Simulation summary

1. Mn₃PtPdNi₇ [Pmmm], at 6 GPa: PBEsol+DMFT calculated energy gap 0.00 eV